{"formula": "CF₃C(O)CC(CF₃)O elimination step Cu(CF₃C(O)CC(CF₃)O)* ⟶ Cu* + CF₃C(O)CC(CF₃)O* on an η2-CuAl(001) slab with mixed Al/Cu termination (lattice axes b < c < a)", "xc": "harmonic transition-state theory on RPBE//rev-vdW-DF2", "remark": "an earlier saddle may be higher", "log10 of the forward rate constant in s⁻¹ at 200 °C": 10.5, "log10 of the forward rate constant in s⁻¹ at 300 °C": 10.8, "log10 of the forward rate constant in s⁻¹ at 400 °C": 11.0, "300 °C reverse rate constant per site at unit coverages, log10(k/s⁻¹)": 8.4}
{"formula": "dissociation of adsorbed CH₂CHCHC into adsorbed CHCHCHC and H on the Al/Ru-terminated RuAl(110) surface", "xc": "harmonic transition-state theory on r2SCAN+rVV10//rev-vdW-DF2", "remark": "the same calculation in rev-vdW-DF2 missed its lab check on barriers; the slab's lower magnetic state isn't used", "log10 of the forward rate constant in s⁻¹ at 200 °C": 11.2, "log10 of the forward rate constant in s⁻¹ at 300 °C": 11.6, "log10 of the forward rate constant in s⁻¹ at 400 °C": 11.8, "300 °C reverse rate constant per site at unit coverages, log10(k/s⁻¹)": 6.3}
{"formula": "dissociation of adsorbed Al(CH₃)₂Br into Al(CH₃)₂* and Br* on Al-terminated ZrAl₃(110) (D0₂₃ structure)", "xc": "harmonic transition-state theory on RPBE//rev-vdW-DF2", "log10 of the forward rate constant in s⁻¹ at 200 °C": 12.1, "log10 of the forward rate constant in s⁻¹ at 300 °C": 12.1, "log10 of the forward rate constant in s⁻¹ at 400 °C": 12.2, "300 °C reverse rate constant per site at unit coverages, log10(k/s⁻¹)": 10.6, "log10 γ at 300 °C, γ = reaction probability per gas-surface collision": -0.7}
{"formula": "reaction IrO(EtCp)* → Ir(EtCp)* + O* on Ir(100)", "xc": "harmonic transition-state theory on r2SCAN+rVV10//rev-vdW-DF2", "remark": "the same calculation in rev-vdW-DF2 missed its lab check on barriers; an adsorbate's ring lies on the surface, and has nearly left its metal", "log10 of the forward rate constant in s⁻¹ at 200 °C": 7.4, "log10 of the forward rate constant in s⁻¹ at 300 °C": 8.3, "log10 of the forward rate constant in s⁻¹ at 400 °C": 8.9}
{"formula": "reaction Ti(CH3CH(CH3)O)4* → Ti(CH3CH(CH3)O)3(CH3C(CH3)O)* + H* on Si-terminated C54-TiSi2(111) precovered with 7.7 Cl per nm²", "case": "1.82 nm² cell", "xc": "harmonic transition-state theory on RPBE//rev-vdW-DF2", "remark": "the surface itself rearranges; an adsorbed state may be short-lived; the layer rearranges into a higher form than its reference, and a lower one may exist; may include a further rebuilding of the surface; may be too fast, as any rise to the separated fragments isn't counted; the reactant is unbound in this method, so this means little", "log10 of the forward rate constant in s⁻¹ at 200 °C": -20.3, "log10 of the forward rate constant in s⁻¹ at 300 °C": -15.0, "log10 of the forward rate constant in s⁻¹ at 400 °C": -11.3}
{"formula": "CH₃CH₂I* dissociation to C₂H₅* + I* on PF₃/Mo(110) with 3.6 PF₃ species/nm²", "case": "1.12 nm² cell", "xc": "harmonic transition-state theory on optB88-vdW//rev-vdW-DF2", "remark": "the same calculation in rev-vdW-DF2 missed its lab check on clean surfaces' barriers; further bonds break past the saddle", "log10 of the forward rate constant in s⁻¹ at 200 °C": 12.0, "log10 of the forward rate constant in s⁻¹ at 300 °C": 12.1, "log10 of the forward rate constant in s⁻¹ at 400 °C": 12.2, "300 °C reverse rate constant per site at unit coverages, log10(k/s⁻¹)": -4.1}
{"formula": "bond scission of adsorbed CF₃ that gives CF₂* and F* on platinum (111)", "xc": "harmonic transition-state theory on r2SCAN+rVV10//rev-vdW-DF2", "remark": "the same calculation in rev-vdW-DF2 missed its lab check on barriers", "log10 of the forward rate constant in s⁻¹ at 200 °C": 4.5, "log10 of the forward rate constant in s⁻¹ at 300 °C": 6.0, "log10 of the forward rate constant in s⁻¹ at 400 °C": 7.0, "300 °C reverse rate constant per site at unit coverages, log10(k/s⁻¹)": 10.9}
{"formula": "dissociation of adsorbed HfHNF into adsorbed HfNF and H on the Hf/N-terminated HfN(100) surface", "xc": "harmonic transition-state theory on r2SCAN+rVV10//rev-vdW-DF2", "remark": "the same calculation in rev-vdW-DF2 missed its lab check on barriers", "log10 of the forward rate constant in s⁻¹ at 200 °C": 3.7, "log10 of the forward rate constant in s⁻¹ at 300 °C": 5.4, "log10 of the forward rate constant in s⁻¹ at 400 °C": 6.7, "300 °C reverse rate constant per site at unit coverages, log10(k/s⁻¹)": 8.7}
{"formula": "the reaction NH* + O* → OH* + N* on Al-terminated Ni2Al3(10-11)", "xc": "harmonic transition-state theory on RPBE//rev-vdW-DF2", "remark": "a much lower path may exist", "base-10 logarithm of the per-site forward rate constant in s⁻¹ at 200 °C and unit coverages": -5.9, "base-10 logarithm of the per-site forward rate constant in s⁻¹ at 300 °C and unit coverages": -2.6, "base-10 logarithm of the per-site forward rate constant in s⁻¹ at 400 °C and unit coverages": -0.3, "300 °C reverse rate constant per site at unit coverages, log10(k/s⁻¹)": -1.0}
{"formula": "CoH(PF₃)₄* → CoH(PF₃)₃* + PF₃* over CoSi(100) terminated by Co and Si, Cl precoverage 6.4 nm⁻²", "case": "1.56 nm² cell", "xc": "harmonic transition-state theory on r2SCAN+rVV10//rev-vdW-DF2", "remark": "the same calculation in rev-vdW-DF2 missed its lab check on clean surfaces' barriers; the energy of spin polarization is rev-vdW-DF2's; the slab's lower magnetic state isn't used; may be too fast, as any rise to the separated fragments isn't counted", "log10 of the forward rate constant in s⁻¹ at 200 °C": -2.5, "log10 of the forward rate constant in s⁻¹ at 300 °C": 0.2, "log10 of the forward rate constant in s⁻¹ at 400 °C": 2.1, "base-10 logarithm of the reaction probability per incident gas molecule at 300 °C, if not blocked by the layer": -12.8}
{"formula": "decomposition of Si₃H₈* to SiH₃SiHSiH₃* + H* over silicon-terminated tetragonal MoSi₂(112) with preadsorbed bromine (6.5 atoms/nm²)", "case": "1.24 nm² cell", "xc": "harmonic transition-state theory on rev-vdW-DF2", "remark": "this method missed its lab check on clean surfaces' barriers; the surface itself rearranges; the layer has a lower arrangement that the search missed; the layer rearranges into a higher form than its reference, and a lower one may exist", "log10 of the forward rate constant in s⁻¹ at 200 °C": -1.3, "log10 of the forward rate constant in s⁻¹ at 300 °C": 0.9, "log10 of the forward rate constant in s⁻¹ at 400 °C": 2.5}
{"formula": "Co(CH₂CHCH₂)(CO)₃* → Co(CO)₃* + CH₂CHCH₂* on Co-precovered, Si-terminated CoSi₂(111) (6.1 Co/nm²)", "case": "1.49 nm² cell", "xc": "harmonic transition-state theory on r2SCAN+rVV10//rev-vdW-DF2", "remark": "the same calculation in rev-vdW-DF2 missed its lab check on clean surfaces' barriers; a bond is so stretched that an adsorbate may be little more than its pieces; may include the slab's own magnetism; the barrier may be far too high, as the path may not begin at the reactant's lowest pose; a lower path, on which other bonds change too, may exist; only an estimate, as no saddle converged; may be too fast, as any rise to the separated fragments isn't counted", "log10 of the forward rate constant in s⁻¹ at 200 °C": -1.7, "log10 of the forward rate constant in s⁻¹ at 300 °C": 0.7, "log10 of the forward rate constant in s⁻¹ at 400 °C": 2.4}